Calculated properties

Calculations on SrIr<sub>2</sub>Ge<sub>2</sub> (space group I4/mmm, tetragonal) (wavelength: 532, thickness: 10) with DFT-PBEsol yield a minimum plasma energy over polarizations of 3.40 eV, an ω<sub>p</sub>,mid/ω<sub>p</sub>,max (principal values) of 0.69, a R(532 nm) of 38 %, a plasmonic quality factor −ε<sub>1</sub>/ε<sub>2</sub> at 532 nm of 0.00, a L* value of 70 and an a* (CIE 1976 L*a*b*) of 4.
Calculations on YAl<sub>2</sub> (space group P6<sub>3</sub>/mmc, hexagonal) (wavelength: 633, thickness: 10) with DFT-PBEsol yield a minimum plasma energy over polarizations of 3.51 eV, a R(633 nm) of 57 %, a plasmonic quality factor −ε<sub>1</sub>/ε<sub>2</sub> at 633 nm of 0.00, a L* value of 80, an a* (CIE 1976 L*a*b*) of 1 and a CIELAB b* of -2.